First-principles data

MACE-MPA-0 (machine-learned potential) predicts that Sb substituting for As (next to 3 Hf and 3 Y) in Y5Hf3As8 in R-3m (1 in 16) has a substitution energy of 1.09 eV.
rev-vdW-DF2 predicts that 1T''-vanadium(IV) telluride has a density of states within about 0.4 eV of the Fermi level of 0.676 states/eV per atom.